Computed values

[DFT (r2SCAN)] interstitial O2 in low-density a-InGaZnO4 (5.24 g/cm³), void-adjacent site where it sits as triplet O2 in charge state 0, neither O bonded to a metal (remark: a learned potential made the glass; not checked against measurements, and a related check on crystals missed; one site in one model): transition level below conduction band (0/-2) = 0.21 eV, transition level below conduction band (0/-1) = 0.22 eV, transition level below conduction band (-1/-2) = 0.20 eV